[PBEsol0] TiMnIrGe (space group F-43m), neutral point defect V_Ir, 32-atom host supercell: calculated largest spacing between adjacent energy levels near the Fermi level = 0.760 eV, calculated occupied-unoccupied gap = 0.760 eV, net spin magnetic moment per cell = 3 μ_B, maximum spin magnetic moment on a single atom = 3.970 μ_B
[r²SCAN] Ga2BAs3 (space group I-4m2), (100) surface, 7.5 Å film: E_surf = 0.72 J/m²
[PBEsol] ReOF2, neutral point defect V_F (site 2 of 2) in a sheet, pure-element reservoirs, 32-atom supercell: energy of formation = 4.02 eV
[PBEsol] Hf3Ti5Ru2 (space group P1): calculated E_gap = 0.00 eV